Task: estimate the r2SCAN+rVV10 result for a surface Cu atom (bonded to O, and to O of the adsorbate; 0.6 Å below the adsorbate-free surface's top heavy atom) beside intact adsorbed acetic acid on bare Cu2O(111) (coverage 0.81 per nm²) (remark: another termination may be more stable; the surface is metastable, as it has a lower form; includes a rearrangement of the slab).
Answer: bond length Cu-O 1.84 Å and bond length Cu-O (to the adsorbate) 1.85 Å

Q: What does hybrid DFT (HSE06) give for Ge on Si's site next to a vacancy of Si in 4H-SiC [P63mc] (on the quasi-cubic site of Si and the quasi-cubic site of Si, net spin 2 μB at charge -2 and 1 μB at charge -3) (remark: the spin is unsure; the pair isn't bound at some charges; the carrier changes its orbital on the way; such barriers missed their lab check, and real ones can be far lower)?
A: The Marcus capture barrier (electron capture at charge -2) is 0.01 eV.

Q: What does HSE06 ΔSCF give for a Hf atom (bonded to 1 H at 1.98 Å and 6 O at 2.03 to 2.30 Å; bonded to the added H; 5.7 Å into the amorphous HfO2 from the other interface) at interstitial H (charge -1; 4.2 Å into the amorphous HfO2 from the interface) in a stack of amorphous HfO2 on amorphous Al2O3 (remark: atoms' shifts narrowly missed their lab check; one small model of the interface; includes a wider rearrangement of the stack; the frozen core made Hf's shifts 21% too large in test molecules)?
A: The core-level Hf 4f binding-energy shift (relative to the same atom without the defect) is -0.24 eV.

Task: estimate the rev-vdW-DF2 result for interstitially dissolved O in the subsurface region of TiSi(210) terminated by Si and Ti (axes b < c < a, the most weakly bound atom of an adsorbed layer of 5.1 O atoms/nm² (5 per cell), with the others left on the surface, most stable site up to 2.15 Å deep).
Answer: largest displacement of a host atom (in the cell, from all its O atoms together) 0.32 Å and strain energy of the host lattice (in the cell, from all its O atoms together) 1.32 eV

Q: What does DFT (r2SCAN) give for an O atom (bonded to 2 Ga and 1 Zn; 2.73 Å from the defect) at an O vacancy with one H 2.3 Å away (charge -1; as H on metal; the missing O was bonded to 1 In, 2 Ga and 1 Zn; the metals nearest to the vacant site are Ga at 1.6 Å, In at 1.7 Å, Ga at 2.5 Å, Zn at 2.6 Å and In at 3.7 Å) in a-InGaZnO (In:Ga:Zn = 1:2:1) (remark: such values missed their lab check; a learned potential made the glass; metals trap two of the electrons, and in HSE06 such forms are almost never as stable as charge +1)?
A: The quadrupole coupling C_Q of ¹⁷O is 5.23 MHz and the field-gradient asymmetry η is 0.42.

Task: estimate the PBE0-D3(BJ)/SMD//B3LYP-D4 with no outer waters and a literature proton hydration energy result for the aqueous equilibrium [Mg(C3H2O4)(H2O)4] ⇌ [Mg(C3H2O4)(OH)(H2O)3]⁻ + H⁺ (ligand, in any protonation state: malonate) (remark: the same calculation in ωB97M-V/SMD missed its lab check; the method's mean absolute error on like measurements is 4.1 log units).
Answer: pKa at 25 °C 16.7

Q: What does hybrid DFT (HSE06) give for Ba on Hf's site next to W on Hf's site in monoclinic HfO2 [P21/c] (charge +1, spin 1/2, about C1 symmetry, nucleus: W with 7 O at 1.79 to 2.25 Å, part of the defect, 4.68 Å from the atom with the most spin) (remark: transition-metal guests' couplings missed their lab check; a lower, rearranged state exists; the PAW potential made test molecules' isotropic parts too large; the isotropic part lacks core polarization; in a test radical the isotropic part was over 25% off the all-electron value)?
A: The principal ¹⁸³W hyperfine value (smallest in size) is -0.13 MHz, the principal ¹⁸³W hyperfine value (middle in size) is -0.22 MHz and the principal ¹⁸³W hyperfine value (largest in size) is -0.26 MHz.

Task: estimate the DFT (r2SCAN) result for one impact of a neutral 50 eV Ar atom on bare W(110) (incident at 55° from the normal, on a line that passes 1.28 Å from W at the top and 1.59 Å from W at the top, slab at 0 K, at the moment of the greatest force on the projectile) (remark: not checked against measurements; one trajectory, not a mean).
Answer: potential energy (relative to the slab at rest and the projectile far away) 13.79 eV

Q: What does PBEsol on r2SCAN geometries give for Ir diffusing by the vacancy mechanism in HfN [Fm-3m] (substituting for Hf, as a complex with a vacant Hf site) (remark: not checked against measurements; activation energies built on it missed their lab check)?
A: The migration barrier (in all three dimensions) is 2.88 eV and the top of the highest hop in which the guest moves (above the lowest guest-vacancy pair) is 0.83 eV.

Q: What does hybrid DFT (HSE06) give for a Si atom (bonded to 1 H at 1.51 Å, 1 O at 1.66 Å and 2 Si at 2.32 to 2.35 Å; bonded to the added H; 1.1 Å into the Si from the interface) at a regular Si-Si bond with added 2 H (charge +2; 0.6 Å into the Si from the interface) in a stack of Si4O5N2 layer on the (001) surface of silicon (remark: one small model of the interface)?
A: The intrinsic-atomic-orbital (IAO) charge of Si (ground state) is 0.67 e.

Q: What does optB88-vdW//rev-vdW-DF2 give for *CH3OH → *CH2OH + *H on CO*-precovered Rh(211), 9.4 CO* nm⁻² (slab cell with a surface area of 1.07 nm²) (remark: not checked against measurements)?
A: The reaction energy (each species adsorbed separately) is 0.81 eV.

Q: What does r2SCAN+rVV10 give for the band of the bend of OH bonded to Si (mixed with the Si-O stretch of OH bonded to Si; motion of the slab's own bonds; 5 modes per cell) at the reacting site after the step O-H* + HfCl4 → O-HfCl3* + HCl on OH–Si(111) with one OH on every atop site (1.2 nm² per periodic cell) (remark: not checked against measurements; an idealized termination; the product may have lower forms)?
A: The infrared intensity (per cell, field normal to the surface) is 47 km/mol.

Task: estimate the rev-vdW-DF2 result for N out-diffusion at the Si/Ti-terminated Ti5Si3(0001) surface (surface coverage of 10.4 N atoms per nm², 5 per supercell, most weakly adsorbed atom going from its most favorable site no deeper than 2.15 Å to its most favorable surface site, the rest left on the surface) (remark: not checked against measurements; metastable, as a structure with one of the layer's atoms under the surface lies lower; the highest saddle may be that of a move along the surface).
Answer: overall barrier (without zero-point energy) 3.66 eV

Task: estimate the DD-PBE0 on HSE06 geometries result for Zn_Y in C-type Y2O3 (charge 0, spin 1/2, on the Y site with 6 O at a mean 2.28 Å, about C1 symmetry, nucleus: Y with 6 O at 2.22 to 2.33 Å, 2.33 Å from the atom with the most spin) (remark: a lower, rearranged state exists; the isotropic part lacks core polarization).
Answer: isotropic ⁸⁹Y hyperfine coupling a 6.23 MHz and axial ⁸⁹Y hyperfine coupling b (A∥ = a + 2b) -0.13 MHz

Task: estimate the DFT (r2SCAN) result for Si-site Al complexed with H in the vicinity of the interface between SiO2 and basal-plane 4H-SiC (distance from interface 1 0.6 Å, within 4H-SiC, (0001) Si-face in contact with SiO2) (remark: one site in one model; its depth differs with its charge; this method missed its lab check).
Answer: O-H bond length (charge state 0) 0.972 Å, harmonic O-H stretch wavenumber (charge state 0) 3652 cm-1, anharmonic O-H stretch wavenumber (charge state 0) 3465 cm-1, harmonic O-D stretch wavenumber (charge state 0) 2659 cm-1 and anharmonic O-D stretch wavenumber (charge state 0) 2559 cm-1

Q: What does PBE0-D3(BJ)//ωB97X-D3(BJ) give for the gas-phase dissociative ionization e⁻ + AsCl2(SMe) → AsCl2 + SMe⁺ (rearranged) + 2 e⁻ (remark: not checked against measurements)?
A: The thermochemical threshold energy at 0 K is 10.48 eV.

Q: What does DFT-PBEsol give for the band of the rock of CH3 bonded to N (the 2nd highest in wavenumber of 4 such; one mode per cell) at the reacting site after the step SiMe3(NMe2) → SiMe3* + NMe2* on pristine Cu(110) slab (1.1 nm² per periodic cell) (remark: not checked against measurements; the product may have lower forms)?
A: The infrared intensity (per cell, field normal to the surface) is 0.0 km/mol.

Q: What does r2SCAN + harmonic transition-state theory give for I migration by the interstitial mechanism in TaN [P-62m] (at rest I takes a site of N and pushes that atom out, in the fastest direction, along [001], under 1 bar each of HI and H2, as if the solution stayed dilute and no compound formed) (remark: not checked against measurements; the small cell strains the interstitial, raising its energy; the small cell strains the saddle, raising its energy; one saddle of the network is mostly a move of host atoms, with an assumed prefactor; a lower path may have been missed)?
A: The log10 of the permeability in atoms/(m s) (100 °C) is -212.3, the log10 of the permeability in atoms/(m s) (400 °C) is -110.5 and the log10 of the permeability in atoms/(m s) (800 °C) is -63.2.

Q: What does LAK on r2SCAN geometries give for an O atom (bonded to 2 Ga and 1 Zn; 3.57 Å from the defect) at an O vacancy (charge 0; the missing O was bonded to 2 Ga and 1 Zn; nearest metals Ga at 1.0 Å, Ga at 2.0 Å, Zn at 2.4 Å, Zn at 3.1 Å and Zn at 3.6 Å) in a-InGaZnO (In:Ga:Zn = 1:3:6) (remark: such values missed their lab check; a learned potential made the glass)?
A: The quadrupole coupling C_Q of ¹⁷O is 4.54 MHz.

Q: What does PBEsol with a finer k-mesh on r2SCAN+rVV10 geometries give for a short-circuited capacitor of wurtzite Al0.67Sc0.33N (0001) between a Pt(111) bottom electrode and a Pd(111) top electrode (8 cation planes thick, ordered alloy with zigzag chains of the rarer cation, fcc Pt and fcc Pd strained to fit the film, abrupt single-domain model, polarized toward the top interface) (remark: the same calculation in HSE06 missed its lab check)?
A: The electron barrier (interface that the polarization points away from) is 1.50 eV, the electron barrier (interface that the polarization points toward) is 1.50 eV, the hole barrier (interface that the polarization points away from) is 1.28 eV and the hole barrier (interface that the polarization points toward) is 1.29 eV.

Q: What does hybrid DFT (HSE06) give for interstitial O near SiO2-covered polar faces of GaN (5.1 Å into the GaN from interface 2, the N face, (000-1), of GaN against SiO2, bonded to 4 Ga at charge +2, bonded to 3 Ga at charge -2) (remark: one site in one model; includes a wider rearrangement of the stack; the defect moves or rebonds away from this site; this method missed its lab check)?
A: The effective correlation energy U (charge +1) is 0.00 eV and the effective correlation energy U (charge 0) is 1.92 eV.

Q: What does DFT (r2SCAN) give for an extra Mn atom in porous organosilicate glass (SiCOH) with two methyl groups to three Si (charge 0 e, most stable site in each amorphous cell, cell-averaged) (remark: this method missed its lab check; the glass is a bond-switching model)?
A: The distance from Mn to its nearest atom is 1.68 Å.

Task: estimate the RPBE//r2SCAN+rVV10 result for the reaction Hf* + 4 F* + Si(CH3)3(OCH3)(g) → Hf vacancy + HfF3(OCH3)(g) + SiF(CH3)3(g) at a top Hf atom (originally bonded to 6 F) on (-111) HfF4 (1.78 nm² slab cell) (remark: r2SCAN+rVV10 missed its lab check on which materials etch).
Answer: overall reaction energy per atom removed 0.96 eV

Q: What does HSE06 on r2SCAN geometries give for a Zn atom (bonded to 5 O at 1.94 to 2.35 Å) in amorphous Ga-Zn mixed oxide with a molar Ga-to-Zn ratio of 1:5 (undefected host, quenched structure no. 4) (remark: such values missed their lab check; a learned potential made the glass)?
A: The quadrupole coupling C_Q of ⁶⁷Zn is 18.7 MHz.